Calculated properties

Formula  Symmetry  Method  E_f [eV per atom]
hexagonal TiNb2AlC2  P63/mmc, #194  optPBE-vdW  -0.7
hexagonal Ta2Nb3C2N3  P-6m2, #187  DFT-r2SCAN  -0.9
hexagonal Ni6CoSb  P-6m2, #187  DFT (LDA)  0.0
tetragonal Ba5Sb2OSe  P4/mmm, #123  AM05  -1.7